r2SCAN meta-GGA gives SrAu2ZnIn (I-4m2) a states at the Fermi level per eV per atom of its element (Sr 4d) of 0.66, a states at the Fermi level per eV per atom of its element (Au 5d) of 0.084, a states at the Fermi level per eV per atom of its element (Zn 3d) of 0.006, a states at the Fermi level per eV per atom of its element (In 5s) of 0.081 and a states at the Fermi level per eV per atom of its element (In 5p) of 0.70.
r2SCAN meta-GGA gives Nb3WS6 (P6322) a states at the Fermi level per eV per atom of its element (Nb 4d) of 0.17, a states at the Fermi level per eV per atom of its element (W 5d) of 0.96 and a states at the Fermi level per eV per atom of its element (S 3p) of 0.034.
r2SCAN meta-GGA predicts that HfPdCuZn (F-43m) has a states at the Fermi level per eV per atom of its element (Hf 5d) of 1.30, a states at the Fermi level per eV per atom of its element (Pd 4d) of 0.24, a states at the Fermi level per eV per atom of its element (Cu 3d) of 0.17 and a states at the Fermi level per eV per atom of its element (Zn 3d) of 0.011.
r2SCAN meta-GGA predicts that LaIrPO (#129) has a states at the Fermi level per eV per atom of its element (La 5d) of 0.16, a states at the Fermi level per eV per atom of its element (La 4f) of 0.065, a states at the Fermi level per eV per atom of its element (Ir 5d) of 0.31, a states at the Fermi level per eV per atom of its element (P 3p) of 0.31 and a states at the Fermi level per eV per atom of its element (O 2p) of 0.030.
r2SCAN meta-GGA gives Y<sub>3</sub>C<sub>5</sub> (#123) a states at the Fermi level per eV per atom of its element (Y 4d) of 0.32 and a states at the Fermi level per eV per atom of its element (C 2p) of 0.091.
r2SCAN meta-GGA predicts that Ti<sub>6</sub>IrAl (#38) has a states at the Fermi level per eV per atom of its element (Ti 3d) of 0.51, a states at the Fermi level per eV per atom of its element (Ir 5d) of 0.18 and a states at the Fermi level per eV per atom of its element (Al 3p) of 0.26.
r2SCAN+rVV10 predicts that SrCrC (#129) has a states at the Fermi level per eV per atom of its element (Sr 4d) of 0.31, a states at the Fermi level per eV per atom of its element (Cr 3d) of 0.70 and a states at the Fermi level per eV per atom of its element (C 2p) of 0.093.
r2SCAN meta-GGA gives ScMnCu<sub>4</sub>Ga<sub>2</sub> (#123) a states at the Fermi level per eV per atom of its element (Sc 3d) of 0.60, a states at the Fermi level per eV per atom of its element (Mn 3d) of 0.40, a states at the Fermi level per eV per atom of its element (Cu 3d) of 0.081, a states at the Fermi level per eV per atom of its element (Ga 4s) of 0.028 and a states at the Fermi level per eV per atom of its element (Ga 4p) of 0.28.
r2SCAN meta-GGA gives Ca<sub>2</sub>Pd<sub>2</sub>GaAl (#72) a states at the Fermi level per eV per atom of its element (Ca 3d) of 0.44, a states at the Fermi level per eV per atom of its element (Pd 4d) of 0.20, a states at the Fermi level per eV per atom of its element (Ga 4s) of 0.057, a states at the Fermi level per eV per atom of its element (Ga 4p) of 0.59 and a states at the Fermi level per eV per atom of its element (Al 3p) of 0.56.
r2SCAN meta-GGA predicts that Tb<sub>2</sub>Ni<sub>2</sub>In (#127) has a states at the Fermi level per eV per atom of its element (Tb 5d) of 0.55, a states at the Fermi level per eV per atom of its element (Ni 3d) of 0.41, a states at the Fermi level per eV per atom of its element (In 5s) of 0.033 and a states at the Fermi level per eV per atom of its element (In 5p) of 0.60.
r2SCAN meta-GGA predicts that Sc<sub>3</sub>Rh<sub>7</sub>P<sub>4</sub> (#12) has a states at the Fermi level per eV per atom of its element (Sc 3d) of 0.48, a states at the Fermi level per eV per atom of its element (Rh 4d) of 0.59 and a states at the Fermi level per eV per atom of its element (P 3p) of 0.32.
r2SCAN meta-GGA gives Th<sub>2</sub>Ru<sub>2</sub>Tl (#65) a states at the Fermi level per eV per atom of its element (Th 6d) of 0.48, a states at the Fermi level per eV per atom of its element (Th 5f) of 0.19, a states at the Fermi level per eV per atom of its element (Ru 4d) of 0.46, a states at the Fermi level per eV per atom of its element (Tl 6s) of 0.021 and a states at the Fermi level per eV per atom of its element (Tl 6p) of 0.73.